CaMnSO₂ in P4/mmm by WC → density of states within about 0.4 eV of the Fermi level 0.286 states/eV per atom, largest spin moment on one atom 2.044 μB
HfVO4 in P21, +3% biaxial strain in the (010) plane by DFT (PBE) → density of states within about 0.4 eV of the Fermi level 0.354 states/eV per atom, spin polarisation near the Fermi level 97.60 %, largest spin moment on one atom 0.762 μB, mean in-plane stress, positive in tension 6.691 GPa
HfTaWC₃ in C2/c by optB88-vdW → density of states within about 0.4 eV of the Fermi level 0.356 states/eV per atom
NbW₂MoSe₈ in P3m1 by DFT-LDA → density of states within about 0.4 eV of the Fermi level 0.217 states/eV per atom